Simulation summary

We ran PET-OMat-S (machine-learned potential) on the (010) surface plane of ordered W₀.₅Mo₀.₅ (#65) (11.1 Å thick) and found that its surface energy σ is 3.01 J/m^2. We ran PBEsol on the (110) surface plane of beta-Y₂Si₂O₇ (#12) (16.1 Å thick) and found that its surface energy σ is 1.04 J/m^2.